formula, symmetry, theory, result
ScNi4Ga8, I4/mmm, r2SCAN, mean net atomic charge of Sc from Bader analysis 1.53 e; mean net atomic charge of Ni from Bader analysis -0.44 e; mean net atomic charge of Ga from Bader analysis 0.03 e
Y-Au-Ga-Al compound Y2Au4Ga3Al, P-4m2, r2SCAN, mean net atomic charge of Y from Bader analysis 1.80 e; mean net atomic charge of Au from Bader analysis -1.54 e; mean net atomic charge of Ga from Bader analysis 0.28 e; mean net atomic charge of Al from Bader analysis 1.72 e
Ca-Pd-Sn compound Ca3Pd2Sn3, C2/m, r2SCAN, mean net atomic charge of Ca from Bader analysis 1.37 e; mean net atomic charge of Pd from Bader analysis -1.01 e; mean net atomic charge of Sn from Bader analysis -0.70 e
ZnGaAl2, P4/mmm, r2SCAN, mean net atomic charge of Zn from Bader analysis -0.56 e; mean net atomic charge of Ga from Bader analysis -0.54 e; mean net atomic charge of Al from Bader analysis 0.55 e
Ir-Pd compound Ir2Pd3, R-3m, r2SCAN, mean net atomic charge of Ir from Bader analysis 0.02 e; mean net atomic charge of Pd from Bader analysis -0.01 e
zirconium ruthenium zinc boride Zr2Ru5ZnB2, P4/mbm, r2SCAN, mean net atomic charge of Zr from Bader analysis 1.70 e; mean net atomic charge of Ru from Bader analysis -0.56 e; mean net atomic charge of Zn from Bader analysis 0.12 e; mean net atomic charge of B from Bader analysis -0.36 e
Ba-Pd-Pt compound Ba8Pd3Pt2, C2/m, r2SCAN, mean net atomic charge of Ba from Bader analysis 0.99 e; mean net atomic charge of Pd from Bader analysis -1.50 e; mean net atomic charge of Pt from Bader analysis -1.69 e
niobium indium carbide Nb2InC, R3m, r2SCAN, mean net atomic charge of Nb from Bader analysis 1.18 e; mean net atomic charge of In from Bader analysis -0.49 e; mean net atomic charge of C from Bader analysis -1.86 e